DFT results

According to HSE06, the (110) surface of Sc2TiZn3 (P4/mmm) (9.1 Å film) (remark: doubtful: it includes the strain energy of another functional's geometry) has a surface energy of 1.60 J/m².